Calculated properties

| Compound | Symmetry | Theory | Result |
|---|---|---|---|
| NiSrGe | P2₁3 | r2SCAN meta-GGA | permittivity at 633 nm (ε1) -1.1; permittivity at 633 nm (ε2) 20 |
| ZrYSb | I4/mmm | r²SCAN+rVV10 | magnetisation 0.052 T; spin polarisation at Fermi level -21 % |